Simulation summary

At the r2SCAN+SOC level, Sr2BaGa (space group P4mm, tetragonal) shows a mean density of states in a window of roughly ±0.2 eV centred on EF of 0.752 states/eV per atom and a mean Fermi speed of 3.273 10⁵ m/s.
According to DFT (PBEsol), Sr2AgAuNi2Si4 (space group C222, orthorhombic) (remark: without LO-TO splitting) has an ω_max(Γ) of 345 cm⁻¹.
According to DFT (PBEsol), LiO8 (space group Cm, monoclinic) (at a pressure of 3 GPa) (remark: without LO-TO splitting) has an ω_max(Γ) of 1518 cm⁻¹.
According to HISS, Ta4GeSi7 (space group Pmm2, orthorhombic) has a mean density of states in a window of roughly ±0.4 eV centred on EF of 0.216 states/eV per atom.
At the DFT (PBEsol) level, Ba2V2Se2OF2 (space group I4/mmm, tetragonal) (-1.5% strain applied along the [100] axis) (remark: not the ground state; doubtful) shows a magnetic moment of 0.0 μ_B/atom.
According to DFT (r2SCAN), SrScInO4 (space group Cmc2_1, orthorhombic) has an average volume per atom of 13 Å³ per atom.
At the HSE06+BSE level, SrIn2O4 (space group Pnma) shows a real part of the complex refractive index at 589 nm with excitonic effects of 2.136.
According to DFT (PBEsol), B27 TiSi ((001) biaxial strain, ε = +1%) has a mean density of states in a window of roughly ±0.2 eV centred on EF of 0.298 states/eV per atom, an E_strained − E_unstrained of 2.948 meV atom⁻¹ and an average in-plane stress (tensile positive) of 3.230 GPa.